DFT results

Li₂H₆PtO₆ in P3̄, no. 147 was studied in r2SCAN+D3(BJ) (remark: without LO-TO splitting), where its highest Γ-point phonon frequency equals 3566 1/cm.
Within LDA, CV2 in P-3m1 (-1.2% uniaxial strain along [11-20]) is found to have a lowest zone-centre optic mode frequency (negative when imaginary) of 211.9 1/cm.
Within DD-PBE0, zirconium germanate in Cmmm, no. 65 (under biaxial strain of +3% in the (001) plane, other dimensions fixed) is found to have a calculated lowest direct bandgap of 3.285 eV.
Within r²SCAN, hexagonal Pd₂Ge in P6̄2m, no. 189 ([0001]–[112̄0] shear strain: +1.8%) is found to have a N(E) within ~0.2 eV of E_F of 0.238 states/eV per atom, an energy relative to the unstrained structure of 1.250 meV atom⁻¹ and a τ_shear of 1.472 GPa.
alpha-tantalum hemicarbide was studied in r²SCAN (remark: without LO-TO splitting), where its highest Γ-point phonon frequency equals 654 1/cm.
Within MACE-MPA-0 (machine-learned potential), MgHg₄STe₄ in Imm2, no. 44 (under uniaxial strain of -2% in the [001] direction) is found to have an energy relative to the unstrained structure of 1.021 meV atom⁻¹ and a stress along the uniaxial loading direction (positive for tension) of -0.461 GPa.
Within r²SCAN, MgGa2TeSe3 in P1 is found to have a one-third of the trace of the high-frequency dielectric tensor of 6.298 and a long-wavelength refractive index n_∞ averaged over polarisation directions of 2.510.
Within LDA, AuZn in Pnma, no. 62 is found to have a N(E) within ~0.2 eV of E_F of 0.286 states/eV per atom.
Pb₂Sn₂Se₂STe in Pmmm, no. 47 was studied in mBEEF, where its atomic volume equals 29 A^3/atom.
NaTlSe₂ in R3m, no. 160 was studied in PET-OMat-S (machine-learned potential) (remark: without LO-TO splitting), where its highest Γ-point phonon frequency equals 154 1/cm.
Lu₂MnNi₃Ge₄ in C222, no. 21 was studied in r²SCAN (remark: doubtful: a missing or small moment may come from starting with too little spin, or none), where its N(E) within ~0.4 eV of E_F equals 0.554 states/eV per atom, its Hill-averaged shear modulus G_H equals 64.89 GPa, its Hill-averaged Young's modulus equals 168.2 GPa, its max. Γ phonon freq. (computed cell) equals 336.7 1/cm and its mixing energy relative to LuMn₂Ge₂ and LuNi₂Ge₂ in the I4/mmm structure equals 67.05 meV atom⁻¹.
La3Pb2Ga in P-3m1 was studied in HSE06, where its atomic volume equals 31 A^3/atom.